DFT results

compound; space group; theory; result
cubic GaMo4Se4S4; #216; DFT-r2SCAN; density 5.76 g/cm³
rhombohedral Ca2Ni6SiB; #166; DFT-r2SCAN; resistivity times mean free path along worst axis 28.3 ×10⁻¹⁶ Ω m²
cubic Ni6Al2B; #225; DFT-r2SCAN; "absorption of a small sphere in water (400 to 700 nm) 23 μm²/μm³; absorption of a small sphere in water (700 to 1350 nm) 3.9 μm²/μm³"
rhombohedral Y3FeNi8; #166; DFT-r2SCAN; "log moment slope with log volume 1.36; hydrostatic bulk modulus 138 GPa"